## amorphous SiO2 with 1.4 free OH per nm², etch step (*O)2SiF2 + HCl(g) → (*O)SiClF2 + *OH (HCl breaking the Si-O back bond; once the site has reacted with 1 HF), at the Si that starts bonded to F at 1.58, F at 1.58, O at 1.59 and O at 1.61 Å, whose 1.59 Å bond breaks, 1.45 nm² cell
transition-state theory on rev-vdW-DF2//r²SCAN+rVV10 results
remark: r2SCAN+rVV10 missed its lab check on barriers; one patch of a glass that a learned potential made; one site of one small amorphous model; the surface is metastable, as it has a lower form
base-10 logarithm of the reaction rate in s⁻¹ per unoccupied site, starting from the gaseous reactant at 1 Torr and 25 °C: -15.8
base-10 logarithm of the reaction rate in s⁻¹ per unoccupied site, starting from the gaseous reactant at 1 Torr and 250 °C: -8.4
base-10 logarithm of the reaction rate in s⁻¹ per unoccupied site, starting from the gaseous reactant at 1 Torr and 600 °C: -4.3
log10 of the rate constant in s⁻¹ for reaction from the adsorbed state at 25 °C: -11.4
log10 of the rate constant in s⁻¹ for reaction from the adsorbed state at 250 °C: -1.7
log10 of the rate constant in s⁻¹ for reaction from the adsorbed state at 600 °C: 3.4